When Sb on Si's site next to interstitial N in diamond cubic Si (Fd-3m) (charge +1, spin 1/2, about Cs symmetry, nucleus: Sb with 4 Si at 2.57 to 2.67 Å, part of the defect, 3.32 Å from the atom with the most spin) is calculated with HSE (remark: sensitive to the k-mesh; the isotropic part lacks core polarization), the isotropic ¹²¹Sb hyperfine coupling constant is 735 MHz and the anisotropic ¹²¹Sb hyperfine constant b (A∥ = a + 2b) is -33.0 MHz.